Relaxed structures from a DFT study of the aqueous cleavage of the Ge-Si bond of Ge(OH)-Si at a corner of a ten-atom cage cut from silicon and capped with H, as on a (111) face, with Si elsewhere (a cluster model of SiGe) by OH⁻; 3 further explicit waters

They can include metastable forms and fragments. Learned potentials proposed many of the starting structures.

The reactants' complex (1 Ge, 23 H, 5 O and 9 Si atoms, charge -1, singlet), relaxed in B3LYP-D4 in a continuum of water:
38
pbc="F F F"
O -2.149 1.428 -0.595
Ge -0.745 0.353 -0.326
Si 0.474 0.031 -2.378
Si 2.293 -1.405 -2.004
Si 3.712 -0.445 -0.399
Si 2.574 -0.134 1.632
Si 1.808 -2.218 2.395
Si 0.364 -3.195 0.823
Si 1.515 -3.471 -1.205
Si -1.486 -1.792 0.481
Si 0.745 1.302 1.312
O -3.447 1.741 1.64
O -3.626 0.628 -2.606
O -1.405 3.908 -0.843
O -2.081 4.186 1.872
H -2.956 1.58 0.762
H -0.425 -0.547 -3.416
H 0.963 1.343 -2.89
H 3.055 -1.621 -3.269
H 4.888 -1.333 -0.178
H 4.222 0.863 -0.898
H 3.517 0.438 2.638
H 2.969 -3.121 2.632
H 1.096 -2.049 3.694
H -0.078 -4.531 1.322
H 0.614 -4.094 -2.216
H 2.67 -4.391 -1.002
H -2.233 -1.62 1.76
H -2.418 -2.415 -0.501
H 1.227 2.638 0.861
H 0.031 1.493 2.606
H -3.14 1.035 2.228
H -3.025 0.13 -3.18
H -3.046 0.93 -1.832
H -0.448 3.892 -0.995
H -1.677 2.928 -0.787
H -1.775 4.198 0.937
H -2.578 3.339 1.924

The products' complex (1 Ge, 23 H, 5 O and 9 Si atoms, charge -1, singlet), relaxed in B3LYP-D4 in a continuum of water:
38
pbc="F F F"
O 2.575 2.064 -0.07
Ge 1.127 1.187 0.694
Si -0.63 2.111 -0.678
Si -0.768 1.036 -2.769
Si 1.171 -0.21 -3.22
Si 1.415 -1.968 -1.683
Si -0.477 -3.352 -1.78
Si -2.448 -2.163 -1.32
Si -2.64 -0.38 -2.835
Si -2.489 -1.402 0.897
Si 1.707 -1.152 0.507
O 1.01 1.683 2.382
O 3.326 1.604 3.638
O -0.471 3.801 2.81
O -0.036 -0.091 4.048
H 3.414 1.751 0.303
H -0.315 3.552 -0.887
H -1.937 2.027 0.025
H -0.934 2.07 -3.833
H 1.076 -0.777 -4.595
H 2.367 0.676 -3.177
H 2.608 -2.781 -2.063
H -0.325 -4.474 -0.812
H -0.588 -3.941 -3.145
H -3.614 -3.077 -1.506
H -3.869 0.408 -2.539
H -2.78 -0.942 -4.208
H -2.321 -2.534 1.846
H -3.776 -0.718 1.19
H 3.144 -1.272 0.884
H 0.918 -1.97 1.469
H -1.389 -0.437 1.128
H 3.222 0.912 4.308
H 2.44 1.628 3.158
H -0.104 4.5 2.251
H 0.115 2.995 2.631
H -0.076 -0.928 3.563
H 0.35 0.564 3.388

An intermediate (1 Ge, 23 H, 5 O and 9 Si atoms, charge -1, singlet), relaxed in B3LYP-D4 in a continuum of water:
38
pbc="F F F"
O 2.153 -1.846 -0.191
Ge 1.145 -0.023 -0.692
Si -0.383 -1.248 -2.089
Si -2.598 -0.961 -1.354
Si -3.315 1.197 -1.928
Si -1.946 2.766 -0.853
Si -2.318 2.517 1.448
Si -1.543 0.406 2.113
Si -2.747 -1.251 0.969
Si 0.761 0.234 1.671
Si 0.312 2.307 -1.32
O 0.63 -3.688 0.963
O 4.634 0.765 0.651
O 2.839 0.365 -1.426
O 4.058 -1.803 1.621
H 2.542 -2.237 -0.989
H -0.071 -2.701 -2.169
H -0.287 -0.7 -3.474
H -3.469 -1.974 -2.023
H -3.237 1.357 -3.408
H -4.74 1.383 -1.534
H -2.359 4.14 -1.27
H -3.768 2.653 1.768
H -1.591 3.569 2.214
H -1.766 0.232 3.58
H -4.177 -1.204 1.386
H -2.227 -2.601 1.337
H 1.327 -0.861 2.503
H 1.406 1.505 2.111
H 1.095 3.383 -0.629
H 0.497 2.595 -2.781
H -0.292 -3.409 0.861
H 4.52 -0.099 1.107
H 4.019 0.686 -0.116
H 2.803 1.163 -1.976
H 1.171 -2.976 0.505
H 3.313 -1.838 0.937
H 3.608 -1.805 2.478

An intermediate (1 Ge, 23 H, 5 O and 9 Si atoms, charge -1, singlet), relaxed in B3LYP-D4 in a continuum of water:
38
pbc="F F F"
O -1.078 0.719 2.668
Ge -0.55 -0.198 1.105
Si 1.722 0.496 0.822
Si 1.996 1.796 -1.119
Si 0.065 3.076 -1.489
Si -1.738 1.71 -2.108
Si -1.146 0.395 -3.959
Si 0.657 -0.973 -3.358
Si 2.457 0.484 -3.008
Si 0.137 -1.95 -1.28
Si -2.407 0.402 -0.271
O -0.726 -1.865 1.963
O 0.953 0.448 4.708
O 1.221 -2.142 3.844
O -3.302 -1.999 2.953
H -0.402 0.658 3.374
H 2.157 1.321 1.99
H 2.603 -0.703 0.791
H 3.134 2.729 -0.861
H -0.277 3.851 -0.262
H 0.331 4.061 -2.577
H -2.894 2.59 -2.462
H -0.839 1.294 -5.11
H -2.331 -0.421 -4.353
H 0.988 -1.846 -4.532
H 2.717 1.384 -4.169
H 3.719 -0.272 -2.758
H -0.927 -2.949 -1.695
H 1.317 -2.886 -1.102
H -3.093 -0.838 -0.725
H -3.403 1.185 0.52
H -0.609 -2.586 1.325
H 1.69 0.968 4.353
H 1.145 -0.482 4.43
H 2.046 -2.307 3.363
H 0.522 -2.092 3.141
H -3.478 -1.089 3.234
H -2.375 -1.969 2.614
